| Compound | Space group | Case | Method | Remark | Result |
|---|---|---|---|---|---|
| As2B7PSb4 | R3m, No. 160 | - | DFT-HSE06 | - | theoretical energy gap 1.12 eV |
| C2CaCoCr | I-4m2, No. 119 | magnetic configuration: parallel | DFT-HSE06 | doubtful | largest atomic spin magnetic moment 1.753 Bohr magnetons |
| CdMgO6Zn4 | P3, No. 143 | - | SevenNet-l3i5 (machine-learned potential) | - | mean atomic volume 13.1 Å³ per atom |
| NbSnPtSe6 | R3 | at 1 GPa | r2SCAN+rVV10 | - | electronic DOS in a window of about ±0.2 eV centered on the Fermi energy 0.387 states/eV per atom |
| Gd2Mn2O7 | C2/m, No. 12 | uniaxially strained by -3.6% along [100] | DFT-PBEsol | - | total magnetic moment per atom 1.82 μ_B/atom |
| Y2Co2O5 | P42/m | - | DFT-r2SCAN | doubtful: so small a gap may close between the k-points | theoretical energy gap 0.06 eV |
| Au4Ca2GaGe3 | P-4m2, No. 115 | at 4 gigapascals | DFT-HSE06 | doubtful: the average over energy may be far from the value at the Fermi level itself, and can even change the other way | electronic DOS in a window of about ±0.2 eV centered on the Fermi energy 0.300 states/eV per atom |
| Nb6WPd | I4/mmm | - | HISS | - | c33 289.2 GPa; c44 72.91 GPa; Poisson's ratio from the Hill-averaged bulk and shear moduli 0.347; polycrystalline longitudinal sound velocity 5.505 km s⁻¹; v_t (polycrystal) 2.664 km s⁻¹; Debye temperature derived from elastic moduli 345.7 K |
| NaO6Ra2Re | Fm-3m, No. 225 | - | DFT-r2SCAN | doubtful | orientationally averaged effective hole mass (harmonic average) 3.834 m_0 |
| Pt2Se10Sn2Ti | P3m1, No. 156 | uniaxially strained by -1.2% along [1-100] | r2SCAN+rVV10 | - | average Poisson strain 0.518 % |
| GaHfNiPd | F-43m, No. 216 | - | DFT-r2SCAN | - | electronic DOS in a window of about ±0.2 eV centered on the Fermi energy 0.605 states/eV per atom; ⟨v_F⟩ 4.174 10⁵ m/s |
| CoMn | Pm-3m, No. 221 | uniaxially strained by +4.5% along [001] | MACE-MPA-0 (machine-learned potential) | - | mean atomic volume 12.0 Å³ per atom |